Crystal	Case	Method	Remark	Energy of the solute at its most stable segregation site minus that on a substitutional site in bulk CoSi [eV]
Co_Si substitutional defect at the coincidence-site interface of B20-type CoSi(001) and Ti-terminated TiN(111)	1 antisite/1.15 nm², 6:15 surface-cell match, twist angle 0°, strain in TiN of 1.5% and -2.4%	RPBE	not checked against measurements; an idealized interface, with no sites tried inside the TiN; the interface was relaxed in a higher electronic state	-0.78